Simulation summary

With r2SCAN+SOC, we obtain for Sr2Pt2Sn (C2/c) (remark: doubtful: it includes the strain energy of another functional's geometry) a formation energy from the elements of -0.9 eV atom⁻¹.
Calculations on Ga4Al2In2Te3SeS4 (Cm) with PET-OMat-S+D3(BJ) (machine-learned potential) yield a formation energy from the elements of -0.5 eV atom⁻¹.
With DFT (r2SCAN), we obtain for BaSrNiO4 (Cmcm) (remark: doubtful: it includes the strain energy of another functional's geometry) a formation energy from the elements of -2.2 eV atom⁻¹.
Calculations on Ni6Cu3Sn2Sb (P-3m1) with r2SCAN+rVV10 yield a formation energy from the elements of -0.1 eV atom⁻¹.
Calculations on Fe3Pt5Co2 (P2/m) with DFT (r2SCAN) yield a formation energy from the elements of -0.3 eV atom⁻¹.
Calculations on Ni8Te (I4/mmm) with DFT (r2SCAN) (remark: doubtful: two programs disagree under PBEsol) yield a formation energy from the elements of 0.1 eV atom⁻¹.
Calculations on Ta3Nb4CN6 (P3m1) with PET-OMat-S (machine-learned potential) yield a formation energy from the elements of -1.1 eV atom⁻¹.
With DFT (LDA), we obtain for PbZnO2 (P4mm) (remark: doubtful: it includes the strain energy of another functional's geometry) a formation energy from the elements of -1.3 eV atom⁻¹.
Calculations on HfZrTi2S8 (P2/m) with r2SCAN+D3(BJ) yield a formation energy from the elements of -1.7 eV atom⁻¹.
In experiments on NaVO3 (C2/c), the formation enthalpy is -1145 kJ/mol, or -2.373 eV/atom (monoclinic, 298 K). With r2SCAN+D3(BJ), we obtain for α-NaVO3 a formation energy from the elements of -2.5 eV atom⁻¹.
With hybrid DFT (HSE06), we obtain for Fr2TlAlF6 (Fm-3m) a formation energy from the elements of -3.0 eV atom⁻¹.
With PET-OMat-S (machine-learned potential), we obtain for HfNi2Si2 (I4/mmm) a formation energy from the elements of -0.8 eV atom⁻¹.